Simulation summary

[RPBE] bcc Mo symmetric tilt Σ9 (221)/[1-10] GB with Sb solute, one solute atom per 0.89 nm² (remark: only its sign in r2SCAN was checked against measurements): Rice-Wang change in the work of separation per solute atom (negative if embrittling) (solute at its most stable site on either fracture surface) = -2.24 eV
[RPBE] nitrogen at a Σ = 7 (111) twist boundary in an fcc copper bicrystal, one solute atom per 1.16 nm² (remark: only its sign in r2SCAN was checked against measurements): Rice-Wang change in the work of separation per solute atom (negative if embrittling) (solute at its most stable site on either fracture surface) = -0.16 eV
[RPBE] F atom at the [1-210]-axis symmetric tilt grain boundary on the (10-13) plane of hcp Ru, one solute atom per 0.67 nm² (remark: only its sign in r2SCAN was checked against measurements): Rice-Wang change in the work of separation per solute atom (negative if embrittling) (solute at its most stable site on either fracture surface) = -3.99 eV